{"formula": "amorphous HfO2 with 6.7 F per nm²", "case": "surface F atom (bonded to Hf; accepting an H bond from O; 1.7 Å below the adsorbate-free surface's top heavy atom) beside intact adsorbed H2O2, coverage 0.84 per nm²", "xc": "HSE06 ΔSCF on r²SCAN+rVV10 geometries", "remark": "its lab check passed, but had no case like this; one small patch, and a learned potential made the glass; the surface is metastable, as it has a lower form; a bond of the surface opens", "binding energy Eb of the fluorine 1s level with respect to the vacuum level of the surface without adsorbates (calibrated to one measured line) [eV]": 690.94}
{"formula": "clean GaN(101̄0) slab", "case": "F atom (bonded to Si, and to Ga of the surface; F-Si 1.76 Å, F-surface Ga 2.04 Å) of intact adsorbed SiF4, coverage 1.01 per nm²", "xc": "PBEsol ΔSCF on r²SCAN+rVV10 geometries", "remark": "its lab check passed, but had no case like this; partly dissociated, with a bond stretched by over 18%", "binding energy Eb of the fluorine 1s level with respect to the vacuum level of the surface without adsorbates (calibrated to one measured line) [eV]": 691.14}
{"formula": "bare W(110)", "case": "F atom (bonded to 2 W of the surface; one of 2 alike) of reacted CF3 (split into CF (on W) and 2 × F (on W)), coverage 0.88 per nm²", "xc": "RPBE ΔSCF on r²SCAN+rVV10 geometries", "remark": "its lab check passed, but had no case like this; other products may be lower", "F 1s core-level binding energy relative to EF (calibrated against one experimental peak) [eV]": 684.45}
{"formula": "bare monoclinic ZrO2(-111)", "case": "F atom (bonded to C; F-C 1.36 Å) of intact adsorbed hexafluorobutadiene, coverage 0.75 per nm²", "xc": "HSE06 ΔSCF on r²SCAN+rVV10 geometries", "remark": "its lab check passed, but had no case like this; at best metastable, as a reacted form is lower", "binding energy Eb of the fluorine 1s level with respect to the vacuum level of the surface without adsorbates (calibrated to one measured line) [eV]": 691.79}
{"formula": "dimerized Si(100) (2×1) fully covered by OH/H pairs, one per dimer, with the OH groups in line along one side of the row", "case": "F atom (in a molecule with no bond to the surface; bonded to Cl; accepting an H bond from O; one of 2 alike) of intact adsorbed ClF3, coverage 0.85 per nm²", "xc": "HSE06 ΔSCF on r²SCAN+rVV10 geometries", "remark": "the surface is metastable, as it has a lower form; at best metastable, as a reacted form is lower; less sure, as electrons probably drifted into a level that the hole pulls down", "binding energy Eb of the fluorine 1s level with respect to the vacuum level of the surface without adsorbates (calibrated to one measured line) [eV]": 688.70}
{"formula": "clean Pt(111) surface", "case": "F atom (bonded to Pt of the surface; one of 2 alike) of reacted NF3 (split into FN (on Pt) and 2 × F (on Pt)), coverage 0.94 per nm²", "xc": "RPBE ΔSCF on r²SCAN+rVV10 geometries", "remark": "its lab check passed, but had no case like this; other products may be lower", "F 1s core-level binding energy relative to EF (calibrated against one experimental peak) [eV]": 681.44}
{"formula": "bare In0.5Ga0.5As(110)", "case": "F atom (in F3S, which has no bond to the surface; bonded to S; F-S 1.58 Å) of reacted SF6 (split into F3S (with no bond to the surface), F (on In), F (on As) and F (on Ga)), coverage 0.69 per nm²", "xc": "r²SCAN ΔSCF on r²SCAN+rVV10 geometries", "remark": "its lab check passed, but had no case like this; the alloy is an ordered stand-in; other products may be lower; less sure, as electrons probably drifted into a level that the hole pulls down", "binding energy Eb of the fluorine 1s level with respect to the vacuum level of the surface without adsorbates (calibrated to one measured line) [eV]": 692.72}
{"formula": "amorphous HfO₂ on an amorphous In₂O₃ substrate", "case": "added F atom (bonded to 1 In at 2.21 Å and 2 Hf at 2.28 to 2.35 Å; 2.3 Å into the amorphous HfO2 from the interface) at an O vacancy with added F (charge +1; 2.3 Å into the amorphous HfO2 from the interface) in a stack", "xc": "HSE06 ΔSCF", "remark": "atoms' shifts narrowly missed their lab check; one small model of the interface", "F 1s core-level binding energy referenced to the a-In₂O₃ VBM (calibrated against one experimental line) [eV]": 682.65}
{"formula": "a-InGaZnO₄ functionalized with OH at 6.9 groups/nm²", "case": "F atom (in F4W; bonded to W) of the adsorbed product of the step O-H* + O-WF5* → (O)2WF4* + HF (earlier: WF6 binds at O-H and loses F as HF), coverage 0.86 per nm²", "xc": "HSE06 ΔSCF on r²SCAN+rVV10 geometries", "remark": "its lab check passed, but had no case like this; one small patch, and a learned potential made the glass; the surface is metastable, as it has a lower form; the product may have lower forms; less sure, as electrons probably drifted into a level that the hole pulls down", "binding energy Eb of the fluorine 1s level with respect to the vacuum level of the surface without adsorbates (calibrated to one measured line) [eV]": 690.68}
{"formula": "m-phase HfO₂(010) film between TiN(001) contacts with 7.5 added oxygen atoms per square nanometer", "case": "added F atom (bonded to 3 Ti at 2.04 to 2.47 Å and 1 Hf at 2.69 Å; 0.6 Å outside the electrode's outer plane) at interstitial F (0.6 Å outside the electrode's outer plane) in a stack", "xc": "PBEsol ΔSCF on r²SCAN geometries", "remark": "atoms' shifts narrowly missed their lab check; one small model of the interface; includes a wider rearrangement of the stack; atoms move off their sites; the oxide's binding energies are probably too high", "F 1s BE (vs. EF, calibrated to one measured line) [eV]": 684.96}